We ran r2SCAN meta-GGA on Sb on Ge's site in rutile GeO2 [P42/mnm] (charge +1) and found that its smallest eigenvalue of the on-site force-constant matrix of Sb is 34.6 eV/Å², its on-site IFC of Sb (intermediate axis) is 40.2 eV/Å² and its on-site force constant of Sb along the stiffest direction is 56.0 eV/Å².